DFT results

DFT (PBEsol) gives La2FeIr4Ga3 in P-4m2, #115 (remark: not the ground state) a lowest q = 0 optical phonon frequency ν_opt (minus sign if imaginary) of 46.90 cm-1.
SOGGA gives CsTlLi2Br4 in I-42m, #121 a lowest q = 0 optical phonon frequency ν_opt (minus sign if imaginary) of 29.55 cm-1.
PET-OMAD-S (machine-learned potential) predicts that Cu2HfP2 in P-3m1 (-1.5% biaxial strain in the (0001) plane) has a lowest q = 0 optical phonon frequency ν_opt (minus sign if imaginary) of 113.5 cm-1.
MACE-MPA-0 (machine-learned potential) predicts that Ba4NiAu in C2/m, #12 has a lowest q = 0 optical phonon frequency ν_opt (minus sign if imaginary) of 34.91 cm-1.
PET-OMAD-S+D3(BJ) (machine-learned potential) gives In4GeBi2Te in I-42m, #121 a lowest q = 0 optical phonon frequency ν_opt (minus sign if imaginary) of 17.09 cm-1.
rVV10 gives C10H14O4Pt in P-1, #2 (under 4 GPa) a lowest q = 0 optical phonon frequency ν_opt (minus sign if imaginary) of 46.07 cm-1.
HSE06+D3(BJ) gives C16H6F4N2O2 in P21/c, #14 (under 4 GPa) (remark: doubtful: the cell isn't fully relaxed) a lowest q = 0 optical phonon frequency ν_opt (minus sign if imaginary) of 55.99 cm-1.
HSE06+D3(BJ) gives C6H14O5 in C2, #5 (under 1.5 GPa) a lowest q = 0 optical phonon frequency ν_opt (minus sign if imaginary) of 79.92 cm-1.
PET-MAD-S 1.6 (machine-learned potential) predicts that HgCu5 in Amm2 has a lowest q = 0 optical phonon frequency ν_opt (minus sign if imaginary) of 55.87 cm-1.
r²SCAN+D3(BJ) gives C7H4F2Se in P21/m, #11 a lowest q = 0 optical phonon frequency ν_opt (minus sign if imaginary) of 24.21 cm-1.
DFT (PBEsol) predicts that BaAl4 in I4/mmm, #139 has a lowest q = 0 optical phonon frequency ν_opt (minus sign if imaginary) of 79.20 cm-1.
PET-MAD-S 1.6 (machine-learned potential) gives Ag3AsSe4 in P-43m, #215 a lowest q = 0 optical phonon frequency ν_opt (minus sign if imaginary) of 21.39 cm-1.